Computed values

DD-r²SCAN gives Co substituting for Y in C-type Y<sub>2</sub>O<sub>3</sub> (on the Y site with 6 O neighbours at a mean 2.28 Å, net spin 3 μB at charge -1 and 2 μB at charge -2, in a metastable form at charge -1) (remark: a lower electronic state was found; the host also self-traps holes; such values missed their lab check) a vertical optical emission energy, defect to valence band, charge -2 before capture of 4.32 eV.

DFT-r2SCAN gives the complex formed by a H interstitial and S substituting for O in monoclinic HfO<sub>2</sub> (space group No. 14) (on the O site with 3 Hf neighbours at a mean 2.08 Å, net spin 1 μB at charge 0 and 0 μB at charge -1) (remark: one charge is never the lowest (negative U); such energies were too low in their lab check) a vertical optical emission energy, conduction band to defect, charge 0 before capture of 0.75 eV and a vertical electron photoionization energy of the defect in charge state -1 of 3.86 eV.

DD-r²SCAN predicts that the complex formed by a vacant Zn site and W substituting for In in InGaZnO<sub>4</sub> (space group No. 10) (with its cations ordered, on the In site with 6 O neighbours at a mean 2.19 Å, net spin 1 μB at charge +2 and 0 μB at charge +1) (remark: such values missed their lab check) has a vertical optical emission energy, conduction band to defect, charge +2 before capture of 1.42 eV and a Franck-Condon photoionization energy for hole release from charge +2 of 2.66 eV.

DFT-HSE06 predicts that Sr substituting for Ga in beta-Ga<sub>2</sub>O<sub>3</sub> (on the Ga site with 6 O neighbours at a mean 2.00 Å, net spin 2 μB at charge +1 and 1 μB at charge 0, in a metastable form at charge 0) (remark: the same atoms are lower as another defect; such energies were too low in their lab check) has a vertical optical emission energy, conduction band to defect, charge +1 before capture of 2.28 eV.

HISS predicts that Mg on B's site in BN (space group F-43m) (net spin 1 μB at charge 0 and 0 μB at charge -1) (remark: such values missed their lab check) has a vertical optical emission energy, conduction band to defect, charge 0 before capture of 5.15 eV and a Franck-Condon photoionization energy for hole release from charge 0 of 1.51 eV.

DD-r²SCAN gives a vacant O site in hexagonal GeO<sub>2</sub> (net spin 1 μB at charge +1 and 0 μB at charge 0, in a metastable form at charge 0) (remark: one charge is never the lowest (negative U); such values missed their lab check) a vertical optical emission energy, conduction band to defect, charge +1 before capture of 1.31 eV, a vertical electron photoionization energy of the defect in charge state 0 of 4.21 eV, a vertical optical emission energy, defect to valence band, charge 0 before capture of 3.61 eV and a Franck-Condon photoionization energy for hole release from charge +1 of 6.52 eV.

DD-r²SCAN predicts that the complex formed by a vacant N site and Al substituting for Si in β-Si<sub>3</sub>N<sub>4</sub> (space group No. 176) (on the N site with 3 Si neighbours at a mean 1.73 Å, net spin 0 μB at charge 0 and 1 μB at charge -1) (remark: such values missed their lab check) has a vertical optical emission energy, conduction band to defect, charge 0 before capture of 1.65 eV, a vertical electron photoionization energy of the defect in charge state -1 of 3.95 eV, a vertical optical emission energy, defect to valence band, charge -1 before capture of 3.00 eV and a Franck-Condon photoionization energy for hole release from charge 0 of 5.30 eV.

DFT-r2SCAN gives Sc on Ga's site next to interstitial N in wurtzite GaN (space group P63mc) (net spin 2 μB at charge +1 and 1 μB at charge 0) (remark: such energies were too low in their lab check) a vertical optical emission energy, conduction band to defect, charge +1 before capture of 0.39 eV, a vertical electron photoionization energy of the defect in charge state 0 of 2.31 eV, a vertical optical emission energy, defect to valence band, charge 0 before capture of 0.06 eV and a Franck-Condon photoionization energy for hole release from charge +1 of 1.98 eV.

DD-r²SCAN gives an Al antisite on the N site in wurtzite AlN (space group No. 186) (net spin 3 μB at charge +1 and 2 μB at charge 0) (remark: such values missed their lab check) a vertical optical emission energy, conduction band to defect, charge +1 before capture of 1.80 eV, a vertical electron photoionization energy of the defect in charge state 0 of 3.43 eV, a vertical optical emission energy, defect to valence band, charge 0 before capture of 3.22 eV and a Franck-Condon photoionization energy for hole release from charge +1 of 4.85 eV.

DD-r²SCAN predicts that the complex formed by an O interstitial and a C interstitial in 4H-SiC (net spin 0 μB at charge 0 and 1 μB at charge -1, in a metastable form at charge 0) (remark: such values missed their lab check) has a vertical optical emission energy, conduction band to defect, charge 0 before capture of 1.06 eV, a vertical electron photoionization energy of the defect in charge state -1 of 2.06 eV, a vertical optical emission energy, defect to valence band, charge -1 before capture of 1.45 eV and a Franck-Condon photoionization energy for hole release from charge 0 of 2.44 eV.

DD-r²SCAN predicts that N substituting for O in monoclinic ZrO<sub>2</sub> (space group No. 14) (on the O site with 3 Zr neighbours at a mean 2.09 Å, net spin 1 μB at charge +4 and 0 μB at charge +3, in a metastable form at charge +3) (remark: it has rearranged away from the named sites; one charge is never the lowest (negative U); the host also self-traps holes; such values missed their lab check) has a vertical optical emission energy, defect to valence band, charge +3 before capture of 0.42 eV and a Franck-Condon photoionization energy for hole release from charge +4 of 4.04 eV.

DD-r²SCAN predicts that Mn substituting for Hf in hafnon (HfSiO<sub>4</sub>) (net spin 4 μB at charge -1 and 5 μB at charge -2) (remark: such values missed their lab check) has a vertical optical emission energy, conduction band to defect, charge -1 before capture of 3.67 eV, a vertical electron photoionization energy of the defect in charge state -2 of 6.47 eV, a vertical optical emission energy, defect to valence band, charge -2 before capture of 2.11 eV and a Franck-Condon photoionization energy for hole release from charge -1 of 4.91 eV.

HISS predicts that Mn substituting for Al in sapphire (Al<sub>2</sub>O<sub>3</sub>) (net spin 4 μB at charge 0 and 5 μB at charge -1) (remark: such values missed their lab check) has a vertical optical emission energy, conduction band to defect, charge 0 before capture of 3.37 eV, a vertical electron photoionization energy of the defect in charge state -1 of 6.94 eV, a vertical optical emission energy, defect to valence band, charge -1 before capture of 2.50 eV and a Franck-Condon photoionization energy for hole release from charge 0 of 6.07 eV.

DFT-r2SCAN gives Ta substituting for Ga in zinc-blende GaAs (net spin 1 μB at charge +1 and 2 μB at charge 0) (remark: such energies were too low in their lab check) a vertical optical emission energy, conduction band to defect, charge +1 before capture of 0.51 eV, a vertical electron photoionization energy of the defect in charge state 0 of 0.68 eV, a vertical optical emission energy, defect to valence band, charge 0 before capture of 0.28 eV and a Franck-Condon photoionization energy for hole release from charge +1 of 0.45 eV.

DFT-r2SCAN predicts that Zn on Si's site next to interstitial C in diamond cubic Si (space group Fd-3m) (net spin 0 μB at charge 0 and 1 μB at charge -1, in a metastable form at charge 0) (remark: the same atoms are lower as another defect; such energies were too low in their lab check) has a vertical optical emission energy, conduction band to defect, charge 0 before capture of 0.35 eV, a vertical electron photoionization energy of the defect in charge state -1 of 0.46 eV, a vertical optical emission energy, defect to valence band, charge -1 before capture of 0.31 eV and a Franck-Condon photoionization energy for hole release from charge 0 of 0.42 eV.

HISS gives a vacant Hf site in ordered Hf<sub>0.5</sub>Zr<sub>0.5</sub>O<sub>2</sub> (space group No. 7) (net spin 1 μB at charge -1 and 0 μB at charge -2) (remark: the host also self-traps holes; such values missed their lab check) a vertical optical emission energy, defect to valence band, charge -2 before capture of 0.77 eV and a Franck-Condon photoionization energy for hole release from charge -1 of 4.13 eV.